Computed values

Calculations on Cu4GeP10 (space group R3m) with DFT (r2SCAN) yield an average volume of copper atoms by Bader partitioning of 15.6 Å3, an average volume of germanium atoms by Bader partitioning of 21.8 Å3 and an average volume of phosphorus atoms by Bader partitioning of 18.6 Å3.
With DFT (r2SCAN), we obtain for Ti2Co4Ga3 (space group P-3m1) an average volume of titanium atoms by Bader partitioning of 9.7 Å3, an average volume of cobalt atoms by Bader partitioning of 13.6 Å3 and an average volume of gallium atoms by Bader partitioning of 13.9 Å3.
With DFT (r2SCAN), we obtain for MgAuGa (space group F-43m) an average volume of magnesium atoms by Bader partitioning of 6.4 Å3, an average volume of gold atoms by Bader partitioning of 33.0 Å3 and an average volume of gallium atoms by Bader partitioning of 20.1 Å3.
With DFT (r2SCAN), we obtain for Sr2Ca6Ir (space group Fm-3m) an average volume of strontium atoms by Bader partitioning of 37.0 Å3, an average volume of calcium atoms by Bader partitioning of 38.1 Å3 and an average volume of iridium atoms by Bader partitioning of 71.7 Å3.
Calculations on C15H19IN2O2S (space group P-1) with r²SCAN+rVV10 yield an average volume of carbon atoms by Bader partitioning of 10.0 Å3, an average volume of hydrogen atoms by Bader partitioning of 6.1 Å3, an average volume of oxygen atoms by Bader partitioning of 18.0 Å3, an average volume of nitrogen atoms by Bader partitioning of 12.9 Å3, an average volume of sulfur atoms by Bader partitioning of 5.7 Å3 and an average volume of iodine atoms by Bader partitioning of 53.0 Å3.
With DFT (r2SCAN), we obtain for Sc4Rh12P (space group Im-3m) an average volume of scandium atoms by Bader partitioning of 9.8 Å3, an average volume of rhodium atoms by Bader partitioning of 17.1 Å3 and an average volume of phosphorus atoms by Bader partitioning of 10.3 Å3.
Calculations on BaCa2MnCl8 (space group P2/m) with r²SCAN+U+rVV10 yield an average volume of barium atoms by Bader partitioning of 26.9 Å3, an average volume of calcium atoms by Bader partitioning of 13.5 Å3, an average volume of manganese atoms by Bader partitioning of 11.6 Å3 and an average volume of chlorine atoms by Bader partitioning of 33.4 Å3.
Calculations on CaScMg2Au4 (space group R-3m) with DFT (r2SCAN) yield an average volume of calcium atoms by Bader partitioning of 12.6 Å3, an average volume of scandium atoms by Bader partitioning of 10.6 Å3, an average volume of magnesium atoms by Bader partitioning of 6.4 Å3 and an average volume of gold atoms by Bader partitioning of 30.1 Å3.
Calculations on Cs2Mg2Po3 (space group C2/m) with r²SCAN+rVV10 yield an average volume of cesium atoms by Bader partitioning of 42.3 Å3, an average volume of magnesium atoms by Bader partitioning of 8.1 Å3 and an average volume of polonium atoms by Bader partitioning of 64.3 Å3.
Calculations on TlPd2S3 (space group P-3m1) with DFT (r2SCAN) yield an average volume of thallium atoms by Bader partitioning of 27.9 Å3, an average volume of palladium atoms by Bader partitioning of 16.1 Å3 and an average volume of sulfur atoms by Bader partitioning of 23.3 Å3.
With DFT (r2SCAN), we obtain for LaTc2C2 (space group Fddd) an average volume of lanthanum atoms by Bader partitioning of 20.1 Å3, an average volume of technetium atoms by Bader partitioning of 14.8 Å3 and an average volume of carbon atoms by Bader partitioning of 11.3 Å3.
Calculations on Ti4WCo3 (space group P4/mmm) with DFT (r2SCAN) yield an average volume of titanium atoms by Bader partitioning of 10.0 Å3, an average volume of tungsten atoms by Bader partitioning of 21.2 Å3 and an average volume of cobalt atoms by Bader partitioning of 17.1 Å3.
With DFT (r2SCAN), we obtain for Nb4VW3 (space group Pmmn) an average volume of niobium atoms by Bader partitioning of 16.1 Å3, an average volume of vanadium atoms by Bader partitioning of 11.6 Å3 and an average volume of tungsten atoms by Bader partitioning of 18.8 Å3.
Calculations on Sc2Ni3Pt3 (space group Pmmm) with DFT (r2SCAN) yield an average volume of scandium atoms by Bader partitioning of 9.2 Å3, an average volume of nickel atoms by Bader partitioning of 12.7 Å3 and an average volume of platinum atoms by Bader partitioning of 19.2 Å3.
With DFT (r2SCAN), we obtain for SrGa2Sn4 (space group Cmmm) an average volume of strontium atoms by Bader partitioning of 20.6 Å3, an average volume of gallium atoms by Bader partitioning of 24.9 Å3 and an average volume of tin atoms by Bader partitioning of 30.5 Å3.
Calculations on Mn2F5 (space group C2/c) with r²SCAN+U yield an average volume of manganese atoms by Bader partitioning of 8.6 Å3 and an average volume of fluorine atoms by Bader partitioning of 12.1 Å3.
With DFT (r2SCAN), we obtain for Ca8Rh2Au3 (space group Cmmm) an average volume of calcium atoms by Bader partitioning of 16.2 Å3, an average volume of rhodium atoms by Bader partitioning of 47.9 Å3 and an average volume of gold atoms by Bader partitioning of 40.6 Å3.
With DFT (r2SCAN), we obtain for La2Ni4RhSi3 (space group P-4m2) an average volume of lanthanum atoms by Bader partitioning of 19.6 Å3, an average volume of nickel atoms by Bader partitioning of 14.2 Å3, an average volume of rhodium atoms by Bader partitioning of 18.1 Å3 and an average volume of silicon atoms by Bader partitioning of 16.0 Å3.
With r²SCAN+U, we obtain for CaMg14MnO16 (space group P4/mmm) an average volume of calcium atoms by Bader partitioning of 9.7 Å3, an average volume of magnesium atoms by Bader partitioning of 4.6 Å3, an average volume of manganese atoms by Bader partitioning of 9.1 Å3 and an average volume of oxygen atoms by Bader partitioning of 14.3 Å3.
Calculations on Rb2PaF6 (space group P42/mnm) with DFT (r2SCAN) yield an average volume of rubidium atoms by Bader partitioning of 27.1 Å3, an average volume of protactinium atoms by Bader partitioning of 18.6 Å3 and an average volume of fluorine atoms by Bader partitioning of 19.2 Å3.
Calculations on Y(HSeO3)(SeO3)·2H2O (space group P212121) with r²SCAN+rVV10 yield an average volume of yttrium atoms by Bader partitioning of 11.9 Å3, an average volume of hydrogen atoms by Bader partitioning of 1.7 Å3, an average volume of selenium atoms by Bader partitioning of 16.2 Å3 and an average volume of oxygen atoms by Bader partitioning of 15.7 Å3.
Calculations on Zr2Ta3Si4 (space group P21/c) with DFT (r2SCAN) yield an average volume of zirconium atoms by Bader partitioning of 14.3 Å3, an average volume of tantalum atoms by Bader partitioning of 15.4 Å3 and an average volume of silicon atoms by Bader partitioning of 18.4 Å3.
Calculations on Cs4AgBi (space group C2/c) with DFT (r2SCAN) yield an average volume of cesium atoms by Bader partitioning of 46.8 Å3, an average volume of silver atoms by Bader partitioning of 45.0 Å3 and an average volume of bismuth atoms by Bader partitioning of 83.2 Å3.
With DFT (r2SCAN), we obtain for Mg2RhAg2 (space group Cmmm) an average volume of magnesium atoms by Bader partitioning of 5.6 Å3, an average volume of rhodium atoms by Bader partitioning of 26.6 Å3 and an average volume of silver atoms by Bader partitioning of 24.0 Å3.